| formula | system | method | remark | core-level Ga 2p3/2 binding energy (from the vacuum level of the adsorbate-free surface, calibrated to one measured line) [eV] |
|---|---|---|---|---|
| clean (010) surface of β-Ga2O3 | surface Ga atom (bonded to 3 O, and to N of the adsorbate; 0.1 Å below the adsorbate-free surface's top heavy atom) beside intact adsorbed aniline, 0.73 nm⁻² coverage | PBEsol ΔSCF on r2SCAN+rVV10 geometries | its lab check passed, but had no case like this; the surface is metastable, as it has a lower form; its calibration, in a metal, may not carry over | 1122.82 |